Calculated properties

rev-vdW-DF2 predicts that Bi2NbTa [Pmm2, #25] (-1% biaxial strain in the (010) plane) has an E_strain of 1.501 meV per atom and an average in-plane stress (tensile positive) of -1.028 GPa.
r²SCAN predicts that Ca2Ga2Al2Se7S [Pm] has a m_e* of 0.46 m_0.
SG4 gives Pt2Cr [Immm, #71] (remark: not the ground state; doubtful) a near-Fermi-level density of states (DOS, window half-width ≈ 0.2 eV) of 0.857 states/eV per atom, a ⟨v_F⟩ of 3.681 10⁵ m/s, a Hill-averaged shear modulus G_H of 155.0 GPa, a Young's modulus (Voigt–Reuss–Hill average) of 396.5 GPa, a Hill-averaged Poisson ratio of 0.279 and a longitudinal sound velocity v_l (polycrystalline) of 5.318 km/s.
PBE0 gives GaInZnTe2Se2 [C2, #5] a Hill-averaged shear modulus G_H of 19.55 GPa, a Young's modulus (Voigt–Reuss–Hill average) of 49.14 GPa, an ω_max(Γ) of the simulation cell of 229.1 cm⁻¹, an energy of mixing ΔE_mix (reference states: ZnIn2Te2Se2 and ZnGa2Te2Se2, both in space group C2) of 7.586 meV per atom, a Hill-averaged Poisson ratio of 0.256 and a longitudinal sound velocity v_l (polycrystalline) of 3.335 km/s.
HSE06 gives Ga2In3As2P3 [R3m, #160] a m_e* of 0.08 m_0.
PET-OMAD-S (machine-learned potential) predicts that AgY2Ge [Amm2, #38] has an E_f of -0.65 eV/atom.
r²SCAN predicts that InSbO3 [R3m, #160] (at 1.5 GPa) has an a of 5.941 Å, a unit cell dimension c of 7.603 Å, a crystallographic density D_x of 6.100 g cm⁻³ and an average distance from each atom to its closest neighbor of 2.014 Å.
HSE06 gives Ge5C3 [R3m, #160] a V/N of 15.2 Å3/atom.